Calculated properties

formula	symmetry	theory	remark	AgInTe₂–CuInTe₂ mixing energy (Pmn21 endmembers as reference) [meV per atom]
In₂AgCuTe₄	Pm, monoclinic	BEEF-vdW	doubtful: it includes the strain energy of another functional's geometry	2.001